Simulation summary

When trigonal RbPbIrH$_{6}$ in P3m1 is calculated with HSE06 hybrid DFT, the calculated E$_{gap}$ is 2.83 eV.